monoclinic Ba₂SiSe₄ (P2₁/m, monoclinic), negative charge carriers (e⁻); r2SCAN+SOC; absolute Seebeck coefficient S(T = 900 K) at doping level N = 1e+18 cm⁻³ -691 uV/K; absolute Seebeck coefficient S(T = 900 K) at doping level N = 1e+19 cm⁻³ -493 uV/K; absolute Seebeck coefficient S(T = 900 K) at doping level N = 1e+20 cm⁻³ -298 uV/K; absolute Seebeck coefficient S(T = 900 K) at doping level N = 1e+21 cm⁻³ -128 uV/K
Ag2HgSiSeS3 (Cm), holes; r2SCAN+SOC (remark: The undoped crystal's own electrons and holes change the coefficient by 10 μV/K or more up to 10¹⁸ per cm³ at 600 K and up to 10¹⁹ at 900 K, and the second set's often at heavier doping and lower temperature too. Those values, of which some even have their sign reversed, hang on the gap, and on giving electrons and holes the same relaxation time. r2SCAN usually makes a gap too narrow. HSE06 gives these bands a gap of 1.33 eV); absolute Seebeck coefficient S(T = 900 K) at doping level N = 1e+18 cm⁻³ -101 uV/K; absolute Seebeck coefficient S(T = 900 K) at doping level N = 1e+19 cm⁻³ 463 uV/K; absolute Seebeck coefficient S(T = 900 K) at doping level N = 1e+20 cm⁻³ 319 uV/K; absolute Seebeck coefficient S(T = 900 K) at doping level N = 1e+21 cm⁻³ 142 uV/K
ilmenite sodium bismuthate(V) (R3̄, rhombohedral), negative charge carriers (e⁻); r2SCAN+SOC; absolute Seebeck coefficient S(T = 900 K) at doping level N = 1e+18 cm⁻³ -524 uV/K; absolute Seebeck coefficient S(T = 900 K) at doping level N = 1e+19 cm⁻³ -328 uV/K; absolute Seebeck coefficient S(T = 900 K) at doping level N = 1e+20 cm⁻³ -150 uV/K
orthorhombic SrSc₂O₄ (strontium scandate) (Cmcm, orthorhombic), valence-band holes; r2SCAN+SOC; absolute Seebeck coefficient S(T = 900 K) at doping level N = 1e+18 cm⁻³ 854 uV/K; absolute Seebeck coefficient S(T = 900 K) at doping level N = 1e+19 cm⁻³ 656 uV/K; absolute Seebeck coefficient S(T = 900 K) at doping level N = 1e+20 cm⁻³ 458 uV/K; absolute Seebeck coefficient S(T = 900 K) at doping level N = 1e+21 cm⁻³ 261 uV/K